First-principles data

ordered Hf0.6Ti0.4N (R-3m, #166), uniaxial strain ε = -0.5% along [11-20]; MACE-MPA-0 (machine-learned potential); energy difference ΔE with respect to the unstrained lattice 0.290 meV/atom; uniaxial stress (tension positive) -1.714 GPa
Ti2ZrMoC4 (C2/m), -1% biaxial strain in the (001) plane; PET-MAD-S 1.6 (machine-learned potential); energy difference ΔE with respect to the unstrained lattice 3.702 meV/atom; mean in-plane normal stress in the tension-positive convention -5.535 GPa
AgIn (P4/mmm, #123), biaxially strained by +0.5% in the (100) plane; PET-OMat-S (machine-learned potential); energy difference ΔE with respect to the unstrained lattice 0.117 meV/atom; mean in-plane normal stress in the tension-positive convention 0.164 GPa
ordered W0.125Mo0.875 (P2/m, #10), (100) biaxial strain, ε_∥ = +2.4%, ε_⊥ = 0; EAM (force field); energy difference ΔE with respect to the unstrained lattice 33.24 meV/atom; mean in-plane normal stress in the tension-positive convention 13.35 GPa
ordered CdSe0.5Te0.5 (R3m, #160), biaxially strained by -3.6% in the (0001) plane; DFT (PBEsol) (remark: doubtful); energy difference ΔE with respect to the unstrained lattice 20.91 meV/atom
Ta2W2CN3 (Imm2, #44), uniaxial strain ε = +1.2% along [100]; SevenNet-0 (machine-learned potential); energy difference ΔE with respect to the unstrained lattice 1.706 meV/atom; uniaxial stress (tension positive) 4.161 GPa
TiVSi4 (Amm2, #38), +3% strain along [001], no Poisson relaxation; PET-OMat-S (machine-learned potential); energy difference ΔE with respect to the unstrained lattice 7.311 meV/atom; uniaxial stress (tension positive) 5.465 GPa
Sn4GeS3Te2 (R3m, #160), (0001) biaxial strain, ε_∥ = +1%, ε_⊥ = 0; PET-OMAD-S (machine-learned potential); energy difference ΔE with respect to the unstrained lattice 1.720 meV/atom; mean in-plane normal stress in the tension-positive convention 1.074 GPa
ScNbSn4 (F222, #22), (010) biaxial strain, ε_∥ = +3%, ε_⊥ = 0; PET-OMat-S (machine-learned potential); energy difference ΔE with respect to the unstrained lattice 23.72 meV/atom; mean in-plane normal stress in the tension-positive convention 5.199 GPa
Cs4HFBr2 (Cmmm, #65), biaxially strained by -2.4% in the (010) plane; CHGNet 0.3.0+D3(BJ) (machine-learned potential); energy difference ΔE with respect to the unstrained lattice 3.897 meV/atom; mean in-plane normal stress in the tension-positive convention -0.748 GPa
titania (P3221, #154), uniaxial strain ε = +1.6% along [1-100]; GFN1-xTB (tight binding); energy difference ΔE with respect to the unstrained lattice 0.636 meV/atom; uniaxial stress (tension positive) 0.764 GPa
In3GaPAs3 (Pmm2), +1.5% uniaxial strain along [100], other dimensions held; PET-OMat-S (machine-learned potential); energy difference ΔE with respect to the unstrained lattice 1.843 meV/atom; uniaxial stress (tension positive) 1.421 GPa
BaCaTi2O6 (P4/mmm, #123), +1% strain along [110], no Poisson relaxation; DFT (PBEsol); energy difference ΔE with respect to the unstrained lattice 1.058 meV/atom; uniaxial stress (tension positive) 3.287 GPa
BaTaO3 (Pm-3m, #221), biaxially strained by -1% in the (111) plane; MACE-MPA-0 (machine-learned potential); energy difference ΔE with respect to the unstrained lattice 2.084 meV/atom; mean in-plane normal stress in the tension-positive convention -2.382 GPa
Mg3InGaO6 (R3m, #160), uniaxial strain ε = -4.5% along [0001]; MACE-MPA-0 (machine-learned potential); energy difference ΔE with respect to the unstrained lattice 12.16 meV/atom; uniaxial stress (tension positive) -6.825 GPa
RbAu3Se2 (P-3m1), +1.2% biaxial strain in the (0001) plane; PET-OMat-S (machine-learned potential); energy difference ΔE with respect to the unstrained lattice 0.328 meV/atom; mean in-plane normal stress in the tension-positive convention 0.140 GPa